Crystal	Symmetry	System	Method	Remark	Result
MoNiCu	P-6m2	neutral Mo-on-Cu antisite, 36-atom cell	hybrid DFT (HSE06)	-	average DOS within approximately ±0.4 eV of the Fermi level 0.406 states/eV per atom
P2S7	P-1	neutral P vacancy (site 1 of 2), 36-atom cell	rVV10	-	calculated HOMO-LUMO gap 0.441 eV
La8AgGa2	C2/m, No. 12	(010) slab, 7.7 Å slab	DFT (r2SCAN)	-	γ_surf 0.8 J/m^2
ScZr2Zn6	P6/mmm, No. 191	-	DFT (PBEsol)	-	incompressibility 106 GPa
NaNb3O8	Pmmn, No. 59	N incorporated on the O sublattice (site 4 of 5), 1/32 substitution	DFT (r2SCAN)	-	cell parameter a 3.794 angstrom; b-axis length 8.813 angstrom; unit-cell parameter c 10.23 angstrom; mean dopant–neighbour distance over the 2 closest atoms 2.061 angstrom; relative change in mean atomic volume 0.294 %
MnSn2O2Cl2	C2/m, No. 12	two-dimensional structure, 1L	rVV10	not the ground state	ionization potential 4.8 eV
Sc2Se3	P21/m, No. 11	(010) slab, 7.6 Å slab	HSE03	-	electron affinity (EA) 4.1 eV
LaRuSn3	I4mm, No. 107	(100) slab, 4.7 Å slab	optPBE-vdW	-	vacuum work function 4.0 eV
Na2Te3Mo3O16	C2, No. 5	neutral Li interstitial, supercell size: 24 atoms	DFT (r2SCAN)	-	displacement d_max of the most displaced host atom 0.340 angstrom
SrBeSbH	P3m1	(11-20) surface, 16.8 Å film	hybrid DFT (HSE06)	-	calculated energy band gap 1.7 eV
CuGe2As3	Cc	(010) surface, 5.9 Å film	hybrid DFT (HSE06)	-	vacuum work function 5.1 eV
Sc2CoGa	P4/mmm	neutral Ga vacancy, 32-atom cell	DFT (r2SCAN)	-	average DOS within approximately ±0.4 eV of the Fermi level 0.460 states/eV per atom; near-E_F spin polarization 18.31 %; net spin magnetization integrated over the cell 5.816 Bohr magnetons; maximum spin magnetic moment on a single atom 1.521 Bohr magnetons